Calculated properties

wurtzite-stannite CZSiS (-1.5% (001) biaxial strain) was studied in r²SCAN+rVV10, where its calculated energy gap equals 1.89 eV. In the lab, unstrained Cu2ZnSiS4 (orthorhombic, wurtzite-derived, Pmn21) shows a band gap of 3.04 eV.
Zn$_{3}$Pd$_{2}$Sc$_{3}$Si (P-62m, hexagonal) was studied in PBEsol, where its E$_{form}$ equals -0.66 eV atom⁻¹.
NbCo5 (F-43m) (at 6 GPa) was studied in r²SCAN+rVV10, where its density of states within about 0.2 eV of the Fermi energy equals 1.154 states/eV per atom, its near-E$_{F}$ spin polarization equals -59.54 % and its max. atomic spin moment m$_{s}$ equals 1.738 Bohr magnetons.
Within r2SCAN, GeTe2 (P41212) (remark: doubtful) is found to have an ε$_{∞}$ (isotropic average) of 11.05 and a direction-averaged n(0) of 3.324.
Ag$_{3}$SbTe$_{4}$ (C2/m, monoclinic) was studied in LDA, where its density of states within about 0.4 eV of the Fermi energy equals 0.430 states/eV per atom.
ordered Hf$_{0.5}$Ti$_{0.5}$O$_{2}$ (P2/c, monoclinic) was studied in DD-r²SCANH, where its calculated lowest direct bandgap equals 5.226 eV.
Rb3YBr6 (R-3) was studied in LDA, where its calculated energy gap equals 4.21 eV.
MnCo2Sn4 (R-3m) was studied in HSE06 (remark: without LO-TO splitting), where its highest optical phonon frequency at Γ equals 231 cm⁻¹.
MgIn2P2 (R-3m) was studied in HSE06 (remark: doubtful: it includes the strain energy of another functional's geometry), where its E$_{form}$ equals -0.35 eV atom⁻¹.
Within AM05, CuNiRuTa (Pmmm, orthorhombic) is found to have a density of states within about 0.2 eV of the Fermi energy of 0.240 states/eV per atom.
Within PBEsol+DMFT, Cr2S3 (R-3c) is found to have a largest persistent d-electron local moment in the paramagnet of 3.100 Bohr magnetons and a largest instantaneous d-shell magnetic moment of 3.318 Bohr magnetons.
GdRbO2 (R-3m) was studied in r2SCAN, where its net spin moment equals 1.75 μB per atom.
Within PBEsol, ZnRh$_{2}$Mo (Pmmm, orthorhombic) is found to have a softest optical mode frequency at q = 0 (negative if unstable) of 132.3 cm⁻¹.
Within rVV10, ZnSn (Pm-3m) (remark: doubtful: it includes the strain energy of another functional's geometry) is found to have an E$_{form}$ of 0.16 eV atom⁻¹.
Within LDA, Cu$_{2}$Ag$_{2}$CaSrSi$_{4}$ (C222, orthorhombic) is found to have a density of states within about 0.4 eV of the Fermi energy of 0.324 states/eV per atom.
Within HSE06, ScMo5 (C2/m) (+1.5% biaxial strain in the (001) plane, other dimensions held) is found to have a calculated energy gap of 0.00 eV.
CuYSrS$_{3}$ (Cmcm, orthorhombic) was studied in HSEsol, where its calculated energy gap equals 2.19 eV.
AcRbTe$_{2}$ (P6$_{3}$/mmc, hexagonal) was studied in DD-PBE0, where its calculated energy gap equals 3.02 eV.
Within HSE06, CrZrHf$_{2}$N$_{2}$ (Amm2, orthorhombic) is found to have a net spin moment of 0.35 μB per atom.
Within r²SCAN+D3(BJ)-ATM, La$_{2}$SbSe (R-3m, rhombohedral) is found to have a cell volume per atom of 31.4 A^3/atom.
MoWSnS$_{6}$ (Cm, monoclinic) (uniaxial strain ε = -1% along [010]) was studied in rVV10, where its E$_{strain}$ equals 1.053 meV/atom and its longitudinal stress in uniaxial tension (+) or compression (−) equals -1.671 GPa.
Al$_{4}$ZnAs$_{4}$Se (R3m, rhombohedral) was studied in PET-OMat-S (machine-learned potential) (remark: without LO-TO splitting), where its highest optical phonon frequency at Γ equals 380 cm⁻¹.
Hg$_{2}$Cd$_{2}$SeTe$_{3}$ (P3m1, trigonal) was studied in Stillinger-Weber (force field), where its elastic tensor component C$_{44}$ equals 16.21 GPa, its isotropic Poisson ratio (VRH) equals 0.321, its polycrystalline longitudinal elastic wave velocity v$_{l}$ equals 3.135 km s⁻¹, its shear sound speed (polycrystalline) equals 1.609 km s⁻¹ and its Debye characteristic temperature from elastic data equals 168.3 K.
Within r2SCAN, ZrS2 (Fd-3m) is found to have a cell volume per atom of 23.8 A^3/atom.